Compound & Space group & Case & Theory & net spin magnetisation per cell [Bohr magnetons] & Highest spin magnetic moment among all atomic sites [Bohr magnetons] \\
\hline
Zn3Mg4O7 & R3m, rhombohedral & silver-on-magnesium substitution (site 3 of 4), 25% Ag & DFT-PBEsol & 0.962 & 0.346 \\